We ran HSE06 on r2SCAN geometries on an O atom (bonded to 2 In and 1 Ga at 1.80 to 2.20 Å) in low-density a-InGaZnO₄ model with ρ = 5.24 g·cm⁻³ (quenched sample no. 3, free of defects) (remark: such values missed their lab check; a learned potential made the glass) and found that its C_Q(¹⁷O) is 4.57 MHz.
When an O atom (bonded to 3 Ga at 1.83 to 1.89 Å) in amorphous In-Ga-O with In:Ga = 1:2 (quenched sample no. 2, free of defects) is calculated with DFT (r2SCAN) (remark: such values missed their lab check; a learned potential made the glass), the C_Q(¹⁷O) is 5.54 MHz and the asymmetry ηQ of the quadrupole coupling tensor is 0.35.
When an O atom (bonded to 2 In and 2 Zn at 1.97 to 2.22 Å) in amorphous In-Ga-Zn oxide (In:Ga:Zn = 2:1:3) (defect-free, quenched sample 1) is calculated with HSE06 on r2SCAN geometries (remark: such values missed their lab check; a learned potential made the glass), the C_Q(¹⁷O) is -2.57 MHz.
When an O atom (bonded to 1 Ga and 3 Zn; 2.69 Å from the defect) at interstitial H (charge +1; as a hydroxyl; nearest metals Zn at 2.4 Å, Zn at 2.5 Å, In at 2.5 Å, Zn at 2.5 Å and Ga at 2.6 Å) in amorphous multicomponent oxide with In, Ga and Zn cations in a mole ratio of 5:1:6 is calculated with DFT (r2SCAN) (remark: such values missed their lab check; a learned potential made the glass), the C_Q(¹⁷O) is -2.78 MHz and the asymmetry ηQ of the quadrupole coupling tensor is 0.53.
When an O atom (neighbours Ga at 1.86 Å (which has 4 O), Zn at 1.98 Å (4 O), In at 2.19 Å (6 O), In at 2.21 Å (5 O); 3.99 Å from the defect) at an O vacancy (charge 0; the missing O was bonded to 3 In and 1 Zn; nearest metals In at 1.7 Å, In at 1.9 Å, Zn at 2.2 Å, In at 2.7 Å and In at 3.5 Å) in amorphous In-Ga-Zn oxide (In:Ga:Zn = 5:1:3) is calculated with LAK on r2SCAN geometries (remark: such values missed their lab check; a learned potential made the glass), the C_Q(¹⁷O) is -3.03 MHz and the asymmetry ηQ of the quadrupole coupling tensor is 0.33.
When an O atom (bonded to 2 In and 1 Zn; 3.79 Å from the defect) at an O vacancy holding one H (charge +1; as H on metal; the missing O was bonded to 4 In; nearest metals In at 2.1 Å, In at 2.2 Å, In at 2.8 Å, Zn at 3.2 Å and In at 3.2 Å) in amorphous In-Zn oxide (In:Zn = 1:1) is calculated with LAK on r2SCAN geometries (remark: such values missed their lab check; a learned potential made the glass; includes a lasting rearrangement of the glass), the C_Q(¹⁷O) is 3.01 MHz.
When an O atom (bonded to 2 In and 1 Ga; 3.40 Å from the defect) at interstitial H (charge +1; as a hydroxyl; nearest metals In at 2.7 Å, In at 2.7 Å, In at 2.7 Å, Ga at 3.0 Å and In at 3.3 Å) in amorphous In-Ga oxide (In:Ga = 1:1) is calculated with DFT (r2SCAN) (remark: such values missed their lab check; a learned potential made the glass), the C_Q(¹⁷O) is 5.46 MHz and the asymmetry ηQ of the quadrupole coupling tensor is 0.23.
We ran HSE06 on r2SCAN geometries on an O atom (bonded to 3 In; 3.89 Å from the defect) at interstitial H (charge -1; as H on metal; nearest metals In at 1.8 Å, In at 2.0 Å, In at 3.1 Å, In at 3.4 Å and In at 3.4 Å) in non-crystalline In₂O₃ (remark: such values missed their lab check; a learned potential made the glass; usually not the lowest form at this charge; includes a lasting rearrangement of the glass) and found that its C_Q(¹⁷O) is 4.84 MHz.
When an O atom (bonded to 1 Ga and 3 Zn; 3.45 Å from the defect) at interstitial H (charge -1; as H on metal; nearest metals Zn at 1.7 Å, Zn at 1.9 Å, Ga at 2.4 Å, Ga at 3.2 Å and Zn at 3.3 Å) in amorphous Ga-Zn-O with Ga:Zn = 1:1 is calculated with DFT (r2SCAN) (remark: such values missed their lab check; a learned potential made the glass; usually not the lowest form at this charge), the C_Q(¹⁷O) is -2.86 MHz and the asymmetry ηQ of the quadrupole coupling tensor is 0.33.
We ran DFT (r2SCAN) on an O atom (bonded to 1 Ga and 3 Zn at 1.86 to 2.02 Å) in amorphous multicomponent oxide with In, Ga and Zn cations in a mole ratio of 1:1:2 (quenched sample no. 5, free of defects) (remark: such values missed their lab check; a learned potential made the glass) and found that its C_Q(¹⁷O) is 2.97 MHz and its asymmetry ηQ of the quadrupole coupling tensor is 0.86.
We ran HSE06 on r2SCAN geometries on an O atom (bonded to 2 In and 1 Ga; to 2 In, 1 Ga and 1 Zn without the defect; 3.08 Å from the defect) at an O vacancy (charge 0; the missing O was bonded to 3 In; nearest metals In at 2.0 Å, In at 2.1 Å, In at 2.3 Å, In at 2.9 Å and Zn at 3.2 Å) in amorphous multicomponent oxide with In, Ga and Zn cations in a mole ratio of 10:1:1 (remark: such values missed their lab check; a learned potential made the glass; it may ionize in a larger cell) and found that its C_Q(¹⁷O) is 4.56 MHz.
We ran HSE06 on r2SCAN geometries on an O atom (bonded to 1 In, 2 Ga and 1 Zn; 3.17 Å from the defect) at an O vacancy holding one H (charge +1; as H on metal; the missing O was bonded to 3 Ga; nearest metals Ga at 1.9 Å, Ga at 2.3 Å, Ga at 2.3 Å, Zn at 2.5 Å and Ga at 3.4 Å) in amorphous multicomponent oxide with In, Ga and Zn cations in a mole ratio of 1:2:1 (remark: such values missed their lab check; a learned potential made the glass) and found that its C_Q(¹⁷O) is 1.77 MHz.
We ran LAK on r2SCAN geometries on an O atom (bonded to 1 In and 2 Zn at 1.90 to 2.11 Å) in amorphous multicomponent oxide with In, Ga and Zn cations in a mole ratio of 3:1:1 (quenched sample no. 3, free of defects) (remark: such values missed their lab check; a learned potential made the glass) and found that its C_Q(¹⁷O) is 2.95 MHz.
When an O atom (bonded to 2 In, 1 Ga and 1 Zn at 1.96 to 2.30 Å) in amorphous In-Ga-Zn oxide (In:Ga:Zn = 2:2:1) (defect-free, quenched sample 5) is calculated with DFT (r2SCAN) (remark: such values missed their lab check; a learned potential made the glass), the C_Q(¹⁷O) is 1.47 MHz and the asymmetry ηQ of the quadrupole coupling tensor is 0.77.
When an O atom (bonded to 2 In and 1 Ga at 1.84 to 2.17 Å) in amorphous In-Ga-O with In:Ga = 3:1 (quenched sample no. 1, free of defects) is calculated with HSE06 on r2SCAN geometries (remark: such values missed their lab check; a learned potential made the glass), the C_Q(¹⁷O) is 5.29 MHz.
We ran HSE06 on r2SCAN geometries on an O atom (bonded to 3 In and 1 Zn; 2.90 Å from the defect) at interstitial H (charge -1; as a hydroxyl; nearest metals Zn at 2.4 Å, Zn at 2.5 Å, In at 2.7 Å, In at 2.7 Å and In at 3.5 Å) in amorphous In-Zn-O with In:Zn = 5:1 (remark: such values missed their lab check; a learned potential made the glass; it may ionize in a larger cell; metals trap two of the electrons, and in HSE06 such forms are almost never as stable as charge +1; includes a lasting rearrangement of the glass) and found that its C_Q(¹⁷O) is -1.62 MHz.
We ran HSE06 on r2SCAN geometries on an O atom (bonded to 3 In and 1 Zn; to 3 In without the defect; 3.48 Å from the defect) at interstitial H (charge -1; as a hydroxyl; nearest metals Zn at 2.5 Å, Zn at 2.6 Å, Ga at 2.7 Å, In at 2.8 Å and Ga at 3.0 Å) in amorphous multicomponent oxide with In, Ga and Zn cations in a mole ratio of 2:1:1 (remark: such values missed their lab check; a learned potential made the glass; the structure isn't a minimum in HSE06; metals trap two of the electrons, and in HSE06 such forms are almost never as stable as charge +1; includes a lasting rearrangement of the glass; the sign means little, as η is near 1) and found that its C_Q(¹⁷O) is 3.51 MHz.
When an O atom (bonded to 1 In and 2 Ga; 3.06 Å from the defect) at an O vacancy holding one H (charge +1; as H on metal; the missing O was bonded to 2 In and 1 Zn; nearest metals In at 2.0 Å, Zn at 2.1 Å, In at 2.1 Å, Ga at 3.5 Å and In at 3.5 Å) in amorphous multicomponent oxide with In, Ga and Zn cations in a mole ratio of 4:2:3 is calculated with DFT (r2SCAN) (remark: such values missed their lab check; a learned potential made the glass), the C_Q(¹⁷O) is 5.50 MHz and the asymmetry ηQ of the quadrupole coupling tensor is 0.10.
When an O atom (bonded to 1 In and 3 Zn; 3.68 Å from the defect) at interstitial H (charge -1; as H on metal; nearest metals Zn at 1.7 Å, In at 1.9 Å, In at 2.8 Å, Zn at 3.0 Å and Zn at 3.2 Å) in amorphous In-Ga-Zn oxide (In:Ga:Zn = 3:1:2) is calculated with DFT (r2SCAN) (remark: such values missed their lab check; a learned potential made the glass; usually not the lowest form at this charge; includes a lasting rearrangement of the glass; the sign means little, as η is near 1), the C_Q(¹⁷O) is 3.26 MHz and the asymmetry ηQ of the quadrupole coupling tensor is 0.91.
We ran DFT (r2SCAN) on an O atom (bonded to 3 Ga at 1.82 to 2.04 Å) in non-crystalline Ga₂O₃ (quenched sample no. 1, free of defects) (remark: such values missed their lab check; a learned potential made the glass) and found that its C_Q(¹⁷O) is 4.79 MHz and its asymmetry ηQ of the quadrupole coupling tensor is 0.73.
We ran HSE06 on r2SCAN geometries on an O atom (bonded to 4 Zn; 3.86 Å from the defect) at interstitial H (charge -1; as a hydroxyl; nearest metals Zn at 2.3 Å, Zn at 2.4 Å, Zn at 2.4 Å, Zn at 2.5 Å and In at 2.8 Å) in amorphous In-Zn-O with In:Zn = 1:5 (remark: such values missed their lab check; a learned potential made the glass; it may ionize in a larger cell; metals trap two of the electrons, and in HSE06 such forms are almost never as stable as charge +1) and found that its C_Q(¹⁷O) is 2.58 MHz.